Computed values

polar orthorhombic (Pca21) Hf0.5Zr0.5O2 with Ti on 3.12% of the cation sites (stress-free, one quasi-random Zr16Hf15TiO64 cell, uniform polarization reversal with oxygen crossing the cation planes, through Pbcm) was studied in r2SCAN+rVV10 (remark: this method missed its lab check; real films switch at far lower fields), where its intrinsic coercive field for forward switching, from the steepest slope of the energy path equals 14.8 MV/cm and its intrinsic E_c from the steepest slope of the path (backward) equals 14.8 MV/cm.
Within r2SCAN+rVV10, polar orthorhombic (Pca21) HfO2 with La on 6.25% of the cation sites and Ta on 6.25% of the cation sites (all stresses relaxed to zero, one SQS model Hf28La2Ta2O64, homogeneous (not domain-wall) switching with polar and spacer layers swapped) (remark: this method missed its lab check; another path to the same state is lower; real films switch at far lower fields) is found to have an intrinsic coercive field for forward switching, from the steepest slope of the energy path of 12.5 MV/cm and an intrinsic E_c from the steepest slope of the path (backward) of 13.6 MV/cm.
Within DFT (r2SCAN), wurtzite Al0.67Sc0.33N with Y on 8.33% of the cation sites (stress-free, one quasi-random Al28Sc16Y4N48 cell, uniform polarization reversal through the layered hexagonal structure) (remark: the same calculation in r2SCAN+rVV10 missed its lab check; real films switch at far lower fields) is found to have an intrinsic coercive field for forward switching, from the steepest slope of the energy path of 13.6 MV/cm and an intrinsic E_c from the steepest slope of the path (backward) of 13.7 MV/cm.
polar orthorhombic (Pca21) ZrO2 with Ce on 12.5% of the cation sites, with the dopants filling adjacent cation planes in turn, normal to the polar phase's b axis (stress-free, Zr28Ce4O64 cell, uniform polarization reversal through the tetragonal structure) was studied in DFT (LDA) (remark: the same calculation in r2SCAN+rVV10 missed its lab check; real films switch at far lower fields), where its intrinsic coercive field for forward switching, from the steepest slope of the energy path equals 7.6 MV/cm and its intrinsic E_c from the steepest slope of the path (backward) equals 7.6 MV/cm.